First-principles data

[LDA] NbMo3Se4Te4 (P3m1), V substituting for Mo (next to 6 Se), 1 in 9 (remark: doubtful: it includes the strain energy of another functional's geometry): substitution energy = -0.06 eV
[PBEsol+DMFT] ScTaRuFe (F-43m), substitutional Nb on the Ta site (Nb_Ta), 1 in 8: largest long-lived d-shell local moment in the paramagnetic state = 0.169 Bohr magnetons, maximum equal-time d-shell moment = 1.739 Bohr magnetons
[HSE06] MgCoNi2N (P2/m) (remark: doubtful: the cells may be in different spin or electronic states, so their differences needn't come from the stated change): DOS within ~0.4 eV of EF = 0.173 states/eV per atom, spin polarization near the Fermi level = -11.53 %, maximum atom-resolved spin moment = 1.800 Bohr magnetons
[r2SCAN+D3(BJ)] Al2Te5 (C2/m): theoretical smallest direct gap = 1.590 eV